Simulation summary

compound  system  method  remark  result
the reaction Rh(cod)(Cp)* → Rh(Cp)* + cod* on Rh(111) precovered with 5.1 O per nm²  1.57 nm² cell, cod: 1,5-cyclooctadiene  harmonic transition-state theory on RPBE//rev-vdW-DF2  DFT didn't follow the whole path; may be too fast, as any rise to the separated fragments isn't counted; the reactant is unbound in this method, so this means little  log10 k_fwd (s⁻¹) at 200 °C -7.3; log10 k_fwd (s⁻¹) at 300 °C -3.9; log10 k_fwd (s⁻¹) at 400 °C -1.4
TiN(001)/a-Al2O3/TiN(001) stack with 5.2 extra O atoms per nm²  N atom (bonded to 4 Ti at 1.96 to 2.05 Å; 4.7 Å from the defect's centre; in the electrode's outer plane) at Al on Ti's site (2.0 Å into the amorphous Al2O3 from the electrode's outer plane) in a stack  LAK ΔSCF on r2SCAN geometries  atoms' shifts narrowly missed their lab check; one small model of the interface; the stack has a lower, rebuilt form; includes a wider rearrangement of the stack; atoms move off their sites  binding energy of the nitrogen 1s core level from the Fermi energy, calibrated using one experimental line 395.96 eV; N 1s BE shift vs. the mean BE inside the defect-free electrode -1.28 eV
free-standing (010) slab of polar orthorhombic (Pca21) ZrO2 with 6 cation layers  polar axis c, with 2 HCl taken up on each face per 27 Å² cell  HSE06 on r2SCAN+rVV10 geometries  not checked against measurements; sensitive to the arrangement of H; the k-mesh can miss a band edge  χ (bulk CBM, two-surface average) 4.02 eV
amorphous InGaZnO4  Ga atom (bonded to 4 O; 3.98 Å from the defect) at interstitial H (charge +1; as a hydroxyl; nearest metals Zn at 2.3 Å, Zn at 2.6 Å, Zn at 2.6 Å, Zn at 2.7 Å and Ga at 2.8 Å)  DFT (r2SCAN)  not checked against measurements; a learned potential made the glass; without the cell's charged background, about 0.2 eV higher per unit of positive charge; with the core hole its sign may differ  Ga 1s XPS binding energy shift (initial-state approximation) referenced to the mean of all Ga sites in the defect-free film 0.09 eV; Ga 1s binding energy shift in the initial-state approximation, relative to the same atom without the defect 0.04 eV